Calculated properties

Crystal  Space group  Case  Theory  Remark  Result
C at the asymmetric grain boundary (Σ75, 52.2°, (3 -4 0)/(2 -11 10)) in face-centered cubic Ir  -  putative ground state, 3.61 solutes/nm²  r²SCAN + Landauer transport  this method missed its lab check on pure metals' clean boundaries  segregation-induced change in GB specific resistance 0.080 fΩ m²; specific resistance 0.667 fΩ m²; mean electron reflection probability for incidence from the (3 -4 0) grain 57.8 %; mean electron reflection probability for incidence from the (2 -11 10) grain 57.1 %; G/A (Landauer) 0.8614 ×10¹⁵ S/m²
SiIOH adsorbed on Ru/Si-terminated CsCl-type RuSi(110)  -  -  rev-vdW-DF2  -  total net Bader charge summed over the adsorbate atoms 0.18 e; adsorption-induced work function change at a coverage of one adsorbate per 0.97 nm² -0.14 eV; harmonic ν_max of the adsorbate 3695 cm^-1
cubic gallium antimonide  F-43m  S substituting for Sb at the (111) coherent twin boundary, rotation-type twin, total supercell charge +1  PBEsol on r²SCAN geometries  not checked against measurements  dopant segregation energy at the site closest to the fault plane, taken from the side of the polar fault with the lower dopant energy, negative values meaning segregation is favored -0.016 eV
4H-silicon carbide  P6₃mc  complex of a fluorine-for-carbon substitution and the nitrogen interstitial, 4H polytype, charge +1, spin 1/2, on the hexagonal site of C, about Cs symmetry, nucleus: Si with 1 N at 1.78 Å and 3 C at 1.86 to 1.87 Å, 1.78 Å from the atom with the most spin  HSE06 hybrid DFT  a lower, rearranged state exists; the isotropic part lacks core polarization  ²⁹Si A-tensor principal component of least magnitude 21.9 MHz; ²⁹Si A-tensor principal component of second-largest magnitude 22.0 MHz; ²⁹Si A-tensor eigenvalue of greatest magnitude 22.7 MHz
porous carbon-doped oxide (SiCOH) with a methyl-to-silicon ratio of 2:3 (Si₂₇C₁₈O₄₅H₅₄ supercell)  -  reaction Si-O + H2O → Si-OH + H-O of one molecule with one Si-O bond, cleavage of one 1.63 Å bond chosen for a low-lying product, between an attacked Si bonded to 3 O and 1 C and a leaving O bridging 2 Si at an angle of 160°  PBE0-D3(BJ) on r²SCAN+rVV10 geometries  not checked against measurements; the glass is a bond-switching model  pre-reactive complex energy relative to the separated reactants (free molecule and empty glass) -0.23 eV
orthorhombic YPdGa₂  Cmcm  relaxed using the r2SCAN functional, a the shortest axis and b the longest  GGA-PBEsol  -  ballistic conductance per unit area across the (001) plane 0.444 ×10¹⁵ S/m²; ballistic conductance per unit area across the (100) plane 0.514 ×10¹⁵ S/m²; ballistic conductance per unit area across the (010) plane 0.436 ×10¹⁵ S/m²; ballistic conductance per unit area across the (110) plane 0.501 ×10¹⁵ S/m²; ballistic conductance per unit area across the (101) plane 0.501 ×10¹⁵ S/m²; ballistic conductance per unit area across the (011) plane 0.471 ×10¹⁵ S/m²
gaseous SiF(NHMe)  -  name: fluoro(methylamido)silicon  ωB97M-V without VV10//ωB97X-D3(BJ)  not checked against measurements  static isotropic electronic polarizability α_iso 7.80 Å3
HfCl4 adsorbed on AlN(0001), with three F for every four top Al atoms  -  coverage 1.00 per nm², intact  ωB97M-V//r²SCAN+rVV10  not checked against measurements; the slab has an unscreened polarization field; a bond of the surface opens  adsorption energy, negative when adsorption is favourable -3.35 eV
wurtzite GaN co-doped with Sr (16.7% of cation sites) and Ge (16.7% of cation sites)  -  relaxed lattice parameters and positions (zero stress), one Ga₃₂Sr₈Ge₈N₄₈ SQS, no configurational averaging  GGA-PBEsol  the same calculation in r2SCAN+rVV10 missed its lab check  high-frequency relative permittivity ε∞ perpendicular to c 6.61; ε∞ (E ∥ c) 6.72
one Cd atom on suspended single-layer 1H-WSe₂ with two vertically aligned Se vacancies, one per face  -  as adsorbed  r²SCAN+rVV10  -  Bader charge of Cd 0.04 e; Hirshfeld moment on Cd 0.00 μ_B; total magnetization 0 μ_B; d_min(Cd–Se) 3.80 Å; d_min(Cd–W) 4.12 Å
bare Mo(110)  -  ordered monolayer of the thiol C4H10S (R-SH → RS* + ½ H2, R = butyl), 4.77 molecules per nm², 1 per cell  rev-vdW-DF2  this kind of calculation missed its lab check; such tilts were far too large  chain tilt θt away from the perpendicular to the surface 42 deg
surface-bound CHNH on silicon-terminated Mo₃Si(110)  -  -  rev-vdW-DF2  -  d(C_ads–Si_surf), shortest 2.05 Å; d(C_ads–Mo_surf), shortest 2.13 Å; d(N_ads–Si_surf), shortest 1.91 Å; d(N_ads–Mo_surf), shortest 2.19 Å; d(C–H) in the adsorbate 1.10 Å; d(C–N) in the adsorbate 1.46 Å
gas-phase reaction Cu(hfac)2 + NH3 → Cu(NH2)(hfac) + Hhfac  -  hfac: hexafluoroacetylacetonato  r²SCAN-D4//PBE0-D3(BJ)  not checked against measurements  ΔrH(298 K) 107.2 kJ mol⁻¹
an isolated pair of neutral Cl and Pd atoms  -  lowest electronic state found, spin-unrestricted  scalar-relativistic r²SCAN  -  ⟨S^2⟩ at 1.2 Å separation 0.75; ⟨S^2⟩ at 1.3 Å separation 0.76; ⟨S^2⟩ at 1.4 Å separation 0.76; ⟨S^2⟩ at 1.5 Å separation 0.76; ⟨S^2⟩ at 1.6 Å separation 0.76; ⟨S^2⟩ at 1.8 Å separation 0.75
gas-phase dissociation RhCp(PF3)⁺ → Rh(PF3) + Cp⁺  -  -  ωB97M-V//ωB97X-D3(BJ)  not checked against measurements  dissociation energy D_0 4.31 eV
cubic tungsten  Im-3m  B_i at the pure edge dislocation, b = (1/2)⟨111⟩,, b = 1/2⟨111⟩, line direction ⟨112⟩, slip plane (110), defect spacing of 7.7 Å along the line  GGA-PBEsol  -  shortest interatomic distance to B in the bulk crystal 1.98 Å; Lowdin charge of B, bulk -0.84 e
bare (0001) surface of α-Al₂O₃  -  Si atom (in H5Si2; bonded to 3 H and Si) of reacted Si2H6 (split into H5Si2 (on O) and H (on Al)), surface coverage 0.73 nm⁻²  r²SCAN on r²SCAN+rVV10 geometries  other products may be lower  net Bader charge of the silicon atom in the ground state 1.91 e; Bader charge on core-ionised Si, counting the hole's positive charge 0.87 e; increase in the adsorbate's Bader electron population with the core hole (an overestimate of the charge transfer) 0.24
gas-phase abstraction reaction of AlF₃ with SiH₃ to give AlF₂ and SiH₃F  -  -  ωB97M-V//ωB97X-D3(BJ)  -  reaction enthalpy ΔHr (298 K) 17.2 kJ mol⁻¹; ΔG of reaction at 100 °C and 1 bar 13.8 kJ mol⁻¹; ΔG of reaction at 200 °C and 1 bar 13.1 kJ mol⁻¹; ΔG of reaction at 300 °C and 1 bar 12.6 kJ mol⁻¹; ΔG of reaction at 400 °C and 1 bar 12.1 kJ mol⁻¹
gas-phase reaction GeI4 → GeI3 + I  -  -  r²SCAN-D4//PBE0-D3(BJ)  -  bond dissociation enthalpy at 298 K 202.6 kJ mol⁻¹
the gas-phase dissociation HONO⁺ → NO2 + H⁺  -  parent molecule: nitrous acid  ωB97M-V//ωB97X-D3(BJ)  not checked against measurements  dissociation energy D_0 5.98 eV
a-InGaZnO (In:Ga:Zn = 5:1:6)  -  O atom (of a hydroxyl; neighbours Zn at 2.07 Å (which has 4 O), Zn at 2.11 Å (4 O), In at 2.23 Å (5 O); H at 0.992 Å; 0.99 Å from the defect) at interstitial H (charge -1; as a hydroxyl; nearest metals Zn at 2.1 Å, In at 2.4 Å, Zn at 2.5 Å, Zn at 2.6 Å and Zn at 2.9 Å)  LAK ΔSCF on r²SCAN geometries  a learned potential made the glass; the structure isn't a minimum in HSE06; it may ionize in a larger cell; metals trap two of the electrons, and in HSE06 such forms are almost never as stable as charge +1; includes a lasting rearrangement of the glass; without the cell's charged background, about 0.2 eV higher per unit of positive charge  ΔEB(O 1s) with respect to the pristine-film O average 1.95 eV
O dangling bond (backed by one Si) near the interface of SiO2 on Si0.75Ge0.25(001) strained to Si  -  5.3 Å into the amorphous SiO2 from interface 1, total charge 0, reaction: O-H + H′2 → O-H′ + HH′  HISS + transition-state theory with a kT/h prefactor  one path at one site in one model; the products have a lower arrangement; the same calculation in HSE06 missed its lab check  log10 kr (s⁻¹, ZPE-corrected, T = 125 °C) -25.9; log10 kr (s⁻¹, ZPE-corrected, T = 400 °C) -9.8
an adlayer of NH on Rh(111)  -  1.01 nm² cell  rev-vdW-DF2  -  adlayer formation energy per adsorbate at 1.0/nm², with gaseous NH₃ and H₂ as reference states -0.25 eV; adlayer formation energy per adsorbate at 4.0/nm², with gaseous NH₃ and H₂ as reference states -0.15 eV; adlayer formation energy per adsorbate at 6.0/nm², with gaseous NH₃ and H₂ as reference states -0.05 eV; adlayer formation energy per adsorbate at 7.9/nm², with gaseous NH₃ and H₂ as reference states 0.08 eV; adlayer formation energy per adsorbate at 9.9/nm², with gaseous NH₃ and H₂ as reference states 0.28 eV; adlayer formation energy per adsorbate at 13.9/nm², with gaseous NH₃ and H₂ as reference states 0.68 eV
aqueous cleavage of the B-O bond of B(OH)2-OSi(OH)3 (a cluster model of borosilicate glass) by HF with H3PO4  -  associative reaction path, 1 M etchant as a preformed complex, 3 added explicit waters  ωB97M-V/SMD//B3LYP-D4  this method missed its lab check  electronic energy of the product complex relative to the isolated reactants -50.9 kJ mol⁻¹
gas-phase reaction MoOCl4 + SiH4 → Mo(O)HCl3 + SiH3Cl  -  -  ωB97M-V//PBE0-D3(BJ)  not checked against measurements  ΔrH(298 K) -41.2 kJ mol⁻¹; Gibbs energy change on reaction at 298 K and 1 bar -51 kJ mol⁻¹; Gibbs energy change on reaction at 500 K and 1 bar -57 kJ mol⁻¹; Gibbs energy change on reaction at 700 K and 1 bar -64 kJ mol⁻¹
the reaction NiCl2* + SiI3* → NiCl* + SiClI3* on Ni/Si-terminated NiSi(111)  -  -  optB88-vdW//rev-vdW-DF2  this method puts whole depositions too far uphill  surface reaction energy ΔE, each adsorbate in its own cell 0.95 eV
(110) surface of germanium with every outermost atom terminated by a single hydrogen atom  -  etch step (*Ge)(*GeH)2GeH + H2O(g) + H2O(g) → (*Ge)(*GeH)2Ge(OH) + H2(g) + H2O(g) (H2O replacing H, with a second H2O as the proton's relay), cell area 1.36 nm²  r²SCAN+rVV10  -  Ge-O distance at the transition state (a bond that the reaction forms) 1.96 Å; O-H distance at the transition state (a bond that the reaction forms) 1.17 Å; H-H distance at the transition state (a bond that the reaction forms) 1.07 Å; O-H distance at the transition state (a bond that the reaction breaks, shorter of two) 1.17 Å; O-H distance at the transition state (a bond that the reaction breaks, longer of two) 1.24 Å; germanium–hydrogen separation in the transition state for the bond that breaks 1.84 Å
zinc-blende indium(III) phosphide  -  gallium-for-indium substitution, uncharged  r2SCAN meta-GGA  -  direction-independent on-site spring constant k of gallium 8.7 eV/Å²
N(ads) on amorphous SiO₂, OH coverage 4.1 groups/nm²  -  coverage of 0.69 nm⁻²  r²SCAN+rVV10  one small patch, and a learned potential made the glass; the surface is metastable, as it has a lower form; a bond of the surface opens  distortion energy of the surface on adsorption 4.11 eV; interaction energy between the deformed adsorbate and the deformed surface -5.23 eV; adsorption energy contribution from nonlocal vdW correlation -0.07 eV; change in zero-point energy upon adsorption 0.11 eV; highest-frequency harmonic mode of the adsorbate 1164 cm^-1
interfacial Si dangling bond (O₂Si back-bonds) at the Si(001)/SiO₂ interface, structural model 2  -  0.9 Å into the amorphous SiO2 from interface 1, total charge 0, reaction: Si• + HF → Si-F + H  RPBE  one path at one site in one model; the released atom ends up bonded, not free; an end point may not be fully relaxed; not checked against measurements  energy change from the isolated neutral dangling bond and gaseous HF to the initial state 0.10 eV; reaction energy ΔEr with non-interacting reactants and non-interacting products -0.13 eV
gas-phase dissociative electron attachment e⁻ + TiCp(OH)2 → Ti(OH)2 + Cp⁻  -  -  PBE0-D3(BJ)//ωB97X-D3(BJ)  not checked against measurements  minimum energy thermochemically required for the reaction at 0 K 2.24 eV
beta-silicon nitride  -  complex of a titanium-for-silicon substitution and a nitrogen vacancy defect, charge -2, spin 1/2, on the N site with 3 Si at a mean 1.74 Å, about Cs symmetry, nucleus: Si with 4 N at 1.67 to 1.75 Å, 3.02 Å from the atom with the most spin  r²SCAN on HSE06 geometries  -  N↑ − N↓ in the atom's Voronoi cell 0.029 electrons